Simulation summary

## MgS<sub>2</sub>V (R-3m), temperature: 300, grain: 20
Boltzmann equation in r2SCAN+rVV10 results
average relative linewidth ⟨Γ/ω⟩ at 300 K from the r2SCAN phonon Boltzmann equation: 1.11 %
Wigner coherence term as a fraction of the total lattice thermal conductivity at 300 K (r2SCAN, Boltzmann transport): 1.67 %

## Ba<sub>4</sub>Mn<sub>2</sub>O<sub>7</sub> (Cmce), temperature: 300
Boltzmann equation in r2SCAN results
average relative linewidth ⟨Γ/ω⟩ at 300 K from the r2SCAN phonon Boltzmann equation: 2.04 %
Wigner coherence term as a fraction of the total lattice thermal conductivity at 300 K (r2SCAN, Boltzmann transport): 6.02 %